First-principles data

Zn at a (20-21)[1-210] STGB in hcp Ru, taking the place of ruthenium atoms, 1.39 solute atoms per square nanometre / LAK + Landauer transport (remark: the same calculation in r2SCAN missed its lab check on pure metals' clean boundaries; may not be converged) / specific resistance added to the clean boundary's: 0.086 fΩ m² / specific resistance: 0.553 fΩ m² / mean electron reflection probability: 45.4 % / Landauer conductance per area: 0.8219 ×10¹⁵ S/m²
RuAl bicrystal (CsCl structure type) with Ru atoms replaced by Mn at its Σ9 (221)[1-10] symmetric tilt boundary, with 1.25 solute atoms per square nanometre / PBEsol + Landauer transport (remark: the same calculation in r2SCAN missed its lab check on pure metals' clean boundaries; what a magnetic solute adds depends strongly on the functional; may not be converged) / specific resistance added to the clean boundary's: 0.166 fΩ m² / specific resistance: 0.985 fΩ m² / mean electron reflection probability: 57.6 % / Landauer conductance per area: 0.5845 ×10¹⁵ S/m²
Mo impurity in a Σ3 [1-10](112) symmetric tilt boundary of FCC Ir, taking the place of iridium atoms, 1.38 solute atoms per square nanometre / LAK + Landauer transport (remark: the same calculation in r2SCAN missed its lab check on pure metals' clean boundaries; the solute hardly binds there; the solute's site lies off the boundary plane; may not be converged) / specific resistance added to the clean boundary's: 0.054 fΩ m² / specific resistance: 0.657 fΩ m² / mean electron reflection probability: 56.3 % / Landauer conductance per area: 0.8570 ×10¹⁵ S/m²
Mg-doped Σ3 (111)[1-10] coherent twin grain boundary of fcc Rh, taking the place of rhodium atoms, 3.2 solute atoms per square nanometre / PBEsol + Landauer transport (remark: the same calculation in r2SCAN missed its lab check on pure metals' clean boundaries; may not be converged) / specific resistance added to the clean boundary's: 0.221 fΩ m² / specific resistance: 0.299 fΩ m² / mean electron reflection probability: 39.7 % / Landauer conductance per area: 1.329 ×10¹⁵ S/m²
W at the Σ13 (431)[-111] symmetric tilt grain boundary in fcc Cu, substituting for Cu, 1.02 solute atoms per nm² / PBEsol + Landauer transport (remark: the same calculation in r2SCAN missed its lab check on pure metals' clean boundaries; may not be converged) / specific resistance added to the clean boundary's: 0.265 fΩ m² / specific resistance: 0.406 fΩ m² / mean electron reflection probability: 32.0 % / Landauer conductance per area: 0.7878 ×10¹⁵ S/m²
bcc-Mo Σ17(530)[001] STGB (solute: Sc), taking the place of molybdenum atoms, 3.46 solute atoms per square nanometre / LAK + Landauer transport (remark: the same calculation in r2SCAN missed its lab check on pure metals' clean boundaries; may not be converged) / specific resistance added to the clean boundary's: 0.042 fΩ m² / specific resistance: 0.979 fΩ m² / mean electron reflection probability: 53.1 % / Landauer conductance per area: 0.5424 ×10¹⁵ S/m²
Mg-doped Σ9 (114)[1-10] symmetric tilt grain boundary in bcc W, taking the place of tungsten atoms, 2.35 solute atoms per square nanometre / LAK + Landauer transport (remark: the same calculation in r2SCAN missed its lab check on pure metals' clean boundaries; the functionals differ widely on the added resistance; may not be converged) / specific resistance added to the clean boundary's: 0.18 fΩ m² / specific resistance: 1.72 fΩ m² / mean electron reflection probability: 56.9 % / Landauer conductance per area: 0.3302 ×10¹⁵ S/m²
Mn substituting for Ni at the (101) twin boundary in MnP-type NiSi, 0.99 solute atoms per nm² / PBEsol + Landauer transport (remark: the same calculation in r2SCAN missed its lab check on pure metals' clean boundaries; a lower structure may exist; the solute hardly binds there; the solute's site lies off the boundary plane; the functionals differ widely on the added resistance; what a magnetic solute adds depends strongly on the functional; may not be converged) / specific resistance added to the clean boundary's: -0.080 fΩ m² / specific resistance: 1.53 fΩ m² / mean electron reflection probability: 49.2 % / Landauer conductance per area: 0.3212 ×10¹⁵ S/m²
interstitial B at the Σ5 (310)[001] symmetric tilt grain boundary in θ-CuAl2, with 2.2 solute atoms per square nanometre / PBEsol + Landauer transport (remark: the same calculation in r2SCAN missed its lab check on pure metals' clean boundaries; may include another fault beside the boundary; may not be converged) / specific resistance added to the clean boundary's: 0.203 fΩ m² / specific resistance: 0.650 fΩ m² / mean electron reflection probability: 38.3 % / Landauer conductance per area: 0.5896 ×10¹⁵ S/m²
substitutional Ag on Ti sites at the (113) twin boundary in C54 TiSi2, solute density 2.79 per nm², axis labels chosen so that a < b < c / r2SCAN + Landauer transport (remark: this method missed its lab check on pure metals' clean boundaries; may not be converged) / specific resistance added to the clean boundary's: 0.29 fΩ m² / specific resistance: 1.96 fΩ m² / mean electron reflection probability: 54.1 % / Landauer conductance per area: 0.2755 ×10¹⁵ S/m²
NiAl bicrystal (CsCl structure type) with Al atoms replaced by Ru at its Σ9 (221)[1-10] symmetric tilt boundary, with 1.35 solute atoms per square nanometre / PBEsol + Landauer transport (remark: the same calculation in r2SCAN missed its lab check on pure metals' clean boundaries; a lower structure may exist; may not be converged) / specific resistance added to the clean boundary's: 0.11 fΩ m² / specific resistance: 1.18 fΩ m² / mean electron reflection probability: 55.6 % / Landauer conductance per area: 0.4728 ×10¹⁵ S/m²
Ru replacing Sc at the Σ = 3 (112)[1-10] symmetrical tilt grain boundary in Cu3Au-type Al3Sc, with 0.61 solute atoms per square nanometre / r2SCAN + Landauer transport (remark: this method missed its lab check on pure metals' clean boundaries; may not be converged) / specific resistance added to the clean boundary's: 0.2 fΩ m² / specific resistance: 1.98 fΩ m² / mean electron reflection probability: 52.7 % / Landauer conductance per area: 0.2659 ×10¹⁵ S/m²